Calculated properties

Q: What does TASK on r2SCAN geometries give for AlN (space group P63mc) doped with 3.0×10²¹ cm⁻³ C (6.25% of the Al sublattice) (periodic array of neutral dopants, undoped r2SCAN lattice, site symmetry m, no SOC) (remark: not checked against measurements)?
A: The C-projected weight of the conduction-band edge is 14 % and the spin splitting at the bottom of the conduction band (E_minority − E_majority) is 0.086 eV.